Simulation summary

DFT-r2SCAN gives Al at the Σ7 (0001) twist grain boundary in hcp Ru (one solute atom per 1.33 nm²) (remark: not checked against measurements) a segregation energy to the free surface, referenced to a substitutional solute in bulk Ru, most favourable site on either fracture surface (negative favours segregation) of -1.11 eV.